When GeC (P-6m2) (-1% biaxial strain in the (0001) plane) is calculated with PBEsol (remark: without LO-TO splitting), the highest Γ-point phonon frequency is 936 cm-1. We ran PBEsol on LaYPt2 (Amm2) (+1.6% biaxial strain in the (001) plane, other dimensions held) (remark: without LO-TO splitting) and found that its highest Γ-point phonon frequency is 147 cm-1. When NaPbIrH6 (P3m1) is calculated with LDA (remark: without LO-TO splitting), the highest Γ-point phonon frequency is 2029 cm-1. We ran MACE-MPA-0 (machine-learned potential) on WMo2Cr (F-43m) (-1.5% biaxial strain in the (001) plane) (remark: without LO-TO splitting) and found that its highest Γ-point phonon frequency is 267 cm-1. We ran CHGNet 0.3.0+D3(BJ) (machine-learned potential) on CuGaI4 (I-4) (at 0.5 GPa) (remark: without LO-TO splitting) and found that its highest Γ-point phonon frequency is 166 cm-1. When CuBC4N4 (P-43m) is calculated with PBEsol (remark: without LO-TO splitting), the highest Γ-point phonon frequency is 2266 cm-1. We ran vdW-DF-C09 on NaGaS2 (P-3m1) (remark: without LO-TO splitting) and found that its highest Γ-point phonon frequency is 312 cm-1. When HfGeS2 (R-3m) (on the lattice of HfSnS2) is calculated with PET-OMat-S (machine-learned potential) (remark: without LO-TO splitting), the highest Γ-point phonon frequency is 328 cm-1.